First-principles data

| crystal | symmetry | method | remark | energy of mixing from Hf2TiSe6 and Zr2TiSe6 in the P-31m structure [meV/atom] |
|---|---|---|---|---|
| HfZrTiSe₆ | #149 | vdW-DF-cx | doubtful: it includes the strain energy of another functional's geometry | -0.086 |